First-principles data

| Crystal | Case | Theory | Remark | Result |
|---|---|---|---|---|
| gas-phase reaction BiCl2(NHMe) → BiCl2 + NHMe | - | ωB97M-V//PBE0-D3(BJ) | not checked against measurements | bond dissociation enthalpy at 298 K 204.2 kJ/mol; Gibbs energy of reaction at 298 K and 1 bar 154 kJ/mol; Gibbs energy of reaction at 500 K and 1 bar 119 kJ/mol; Gibbs energy of reaction at 700 K and 1 bar 84 kJ/mol |
| gas-phase reaction Si(NMe2)(OH)3 → Si(NMe2)(OH)2 + OH | - | PBE0-D3(BJ) | not checked against measurements | bond dissociation enthalpy at 298 K 538.9 kJ/mol; reaction entropy at 298 K and 1 bar 156 J/(mol K) |
| gas-phase reaction BH(NMe2)2 → B(NMe2)2 + H | - | r2SCAN-D4//PBE0-D3(BJ) | not checked against measurements | bond dissociation enthalpy at 298 K 419.7 kJ/mol |
| gas-phase reaction Fe(CO)4(SMe2) → Fe(CO)4 + Me2S | - | ωB97M-V//PBE0-D3(BJ) | this method missed its lab check; unsure, as CCSD(T) disagrees; a ground state's spin is unsure | bond dissociation enthalpy at 298 K 106.0 kJ/mol; Gibbs energy of reaction at 298 K and 1 bar 48 kJ/mol; Gibbs energy of reaction at 500 K and 1 bar 8 kJ/mol; Gibbs energy of reaction at 700 K and 1 bar -32 kJ/mol |
| gas-phase reaction TeCl(OH) → TeCl + OH | - | ωB97M-V//PBE0-D3(BJ) | not checked against measurements; spin-orbit coupling is treated only roughly | bond dissociation enthalpy at 298 K 262.1 kJ/mol; Gibbs energy of reaction at 298 K and 1 bar 224 kJ/mol; Gibbs energy of reaction at 500 K and 1 bar 198 kJ/mol; Gibbs energy of reaction at 700 K and 1 bar 172 kJ/mol |
| gas-phase reaction Mo(NtBu)2(OEt)2 → Mo(NtBu)2(OEt) + OEt | - | r2SCAN-D4//PBE0-D3(BJ) | not checked against measurements | bond dissociation enthalpy at 298 K 375.6 kJ/mol |
| the gas-phase reaction Ga(dmae) → Ga + dmae | dmae: 2-dimethylaminoethoxo | CCSD(T)//PBE0-D3(BJ) | not checked against measurements | bond dissociation enthalpy at 298 K 441.3 kJ/mol |
| gas-phase reaction Si(NMe2)2(OiPr)2 → Si(NMe2)(OiPr)2 + NMe2 | - | PBE0-D3(BJ) | not checked against measurements | bond dissociation enthalpy at 298 K 407.6 kJ/mol; reaction entropy at 298 K and 1 bar 212 J/(mol K) |
| gas-phase reaction Ga(tfac) → Ga + tfac | tfac: trifluoroacetylacetonato | CCSD(T)//PBE0-D3(BJ) | not checked against measurements | bond dissociation enthalpy at 298 K 422.8 kJ/mol |
| the gas-phase reaction As(NHMe)3 → As(NHMe)2 + NHMe | - | r2SCAN-D4//PBE0-D3(BJ) | not checked against measurements | bond dissociation enthalpy at 298 K 246.7 kJ/mol |
| the gas-phase reaction GeH2F2 → GeH2F + F | - | PBE0-D3(BJ) | - | bond dissociation enthalpy at 298 K 523.4 kJ/mol; reaction entropy at 298 K and 1 bar 145 J/(mol K) |
| gas-phase reaction Ga(allyl)Cl2 → GaCl2 + allyl | - | r2SCAN-D4//PBE0-D3(BJ) | not checked against measurements | bond dissociation enthalpy at 298 K 214.6 kJ/mol |
| gas-phase reaction Ca(OiPr)2 → Ca(OiPr) + OiPr | - | PBE0-D3(BJ) | not checked against measurements | bond dissociation enthalpy at 298 K 381.0 kJ/mol; reaction entropy at 298 K and 1 bar 156 J/(mol K) |
| the gas-phase reaction GaMe2(acac) → GaMe(acac) + Me | acac: acetylacetonato | ωB97M-V//PBE0-D3(BJ) | not checked against measurements | bond dissociation enthalpy at 298 K 331.8 kJ/mol; Gibbs energy of reaction at 298 K and 1 bar 283 kJ/mol; Gibbs energy of reaction at 500 K and 1 bar 249 kJ/mol; Gibbs energy of reaction at 700 K and 1 bar 215 kJ/mol |
| gas-phase reaction SiCl2(NH3) → SiCl2 + NH3 | - | ωB97M-V//PBE0-D3(BJ) | not checked against measurements | bond dissociation enthalpy at 298 K 86.0 kJ/mol; Gibbs energy of reaction at 298 K and 1 bar 45 kJ/mol; Gibbs energy of reaction at 500 K and 1 bar 16 kJ/mol; Gibbs energy of reaction at 700 K and 1 bar -11 kJ/mol |
| the gas-phase reaction Ru(acac)2(CO)2 → Ru(acac)2(CO) + CO | acac: acetylacetonato | r2SCAN-D4//PBE0-D3(BJ) | this method missed its lab check | bond dissociation enthalpy at 298 K 197.9 kJ/mol |
| the gas-phase reaction VCl3Br → VCl3 + Br | - | r2SCAN-D4//PBE0-D3(BJ) | - | bond dissociation enthalpy at 298 K 274.4 kJ/mol |
| gas-phase reaction AsH2Br → AsH2 + Br | - | ωB97M-V//PBE0-D3(BJ) | - | bond dissociation enthalpy at 298 K 245.5 kJ/mol; Gibbs energy of reaction at 298 K and 1 bar 210 kJ/mol; Gibbs energy of reaction at 500 K and 1 bar 185 kJ/mol; Gibbs energy of reaction at 700 K and 1 bar 161 kJ/mol |
| gas-phase reaction Ge(SiH3)4 → Ge(SiH3)3 + SiH3 | - | ωB97M(2)//PBE0-D3(BJ) | - | bond dissociation enthalpy at 298 K 295.9 kJ/mol |
| gas-phase reaction HfCp(OiPr)3 → HfCp(OiPr)2 + OiPr | - | ωB97M(2)//PBE0-D3(BJ) | not checked against measurements | bond dissociation enthalpy at 298 K 479.4 kJ/mol |
| gas-phase reaction Ag(hfac)(vtms) → Ag(hfac) + SiMe3(vinyl) | hfac: hexafluoroacetylacetonato, vtms: vinyltrimethylsilane | ωB97M-V//PBE0-D3(BJ) | not checked against measurements | bond dissociation enthalpy at 298 K 121.0 kJ/mol; Gibbs energy of reaction at 298 K and 1 bar 66 kJ/mol; Gibbs energy of reaction at 500 K and 1 bar 26 kJ/mol; Gibbs energy of reaction at 700 K and 1 bar -13 kJ/mol |
| gas-phase reaction AlMe2(OEt) → AlMe2 + OEt | - | CCSD(T)//PBE0-D3(BJ) | not checked against measurements | bond dissociation enthalpy at 298 K 494.6 kJ/mol |
| gas-phase reaction GaMe2(CH2tBu) → GaMe2 + CH2tBu | - | ωB97M-V//PBE0-D3(BJ) | not checked against measurements | bond dissociation enthalpy at 298 K 305.5 kJ/mol; Gibbs energy of reaction at 298 K and 1 bar 250 kJ/mol; Gibbs energy of reaction at 500 K and 1 bar 211 kJ/mol; Gibbs energy of reaction at 700 K and 1 bar 171 kJ/mol |
| the gas-phase reaction RuBr2 → RuBr + Br | - | CCSD(T)//PBE0-D3(BJ) | not checked against measurements; spin-orbit coupling is treated only roughly; the program warned about an electronic state | bond dissociation enthalpy at 298 K 347.0 kJ/mol |
| gas-phase reaction Y(vinyl)Cl2 → YCl2 + vinyl | - | ωB97M-V//PBE0-D3(BJ) | not checked against measurements | bond dissociation enthalpy at 298 K 349.1 kJ/mol; Gibbs energy of reaction at 298 K and 1 bar 301 kJ/mol; Gibbs energy of reaction at 500 K and 1 bar 267 kJ/mol; Gibbs energy of reaction at 700 K and 1 bar 233 kJ/mol |
| gas-phase reaction WCl5(SH) → WCl5 + SH | - | PBE0-D3(BJ) | not checked against measurements; spin-orbit coupling is treated only roughly | bond dissociation enthalpy at 298 K 145.0 kJ/mol; reaction entropy at 298 K and 1 bar 155 J/(mol K) |
| gas-phase reaction Ta(SiH3)Cl4 → Ta(SiH3)Cl3 + Cl | - | PBE0-D3(BJ) | - | bond dissociation enthalpy at 298 K 376.3 kJ/mol; reaction entropy at 298 K and 1 bar 140 J/(mol K) |
| gas-phase reaction BH2 → BH + H | - | r2SCAN-D4//PBE0-D3(BJ) | not checked against measurements; the program warned about an electronic state | bond dissociation enthalpy at 298 K 375.6 kJ/mol |
| the gas-phase reaction TiCl(OiPr)3 → Ti(OiPr)3 + Cl | - | PBE0-D3(BJ) | - | bond dissociation enthalpy at 298 K 424.0 kJ/mol; reaction entropy at 298 K and 1 bar 160 J/(mol K) |
| the gas-phase reaction Cu(nacnac)(NH3) → Cu(nacnac) + NH3 | nacnac: N,N'-dimethyl-2,4-pentanediiminato | ωB97M-V//PBE0-D3(BJ) | this method missed its lab check | bond dissociation enthalpy at 298 K 69.9 kJ/mol; Gibbs energy of reaction at 298 K and 1 bar 36 kJ/mol; Gibbs energy of reaction at 500 K and 1 bar 11 kJ/mol; Gibbs energy of reaction at 700 K and 1 bar -14 kJ/mol |
| gas-phase reaction AlMe2(acac) → AlMe(acac) + Me | acac: acetylacetonato | r2SCAN-D4//PBE0-D3(BJ) | not checked against measurements | bond dissociation enthalpy at 298 K 341.3 kJ/mol |
| gas-phase reaction TeHCl → TeH + Cl | - | ωB97M(2)//PBE0-D3(BJ) | spin-orbit coupling is treated only roughly | bond dissociation enthalpy at 298 K 244.0 kJ/mol |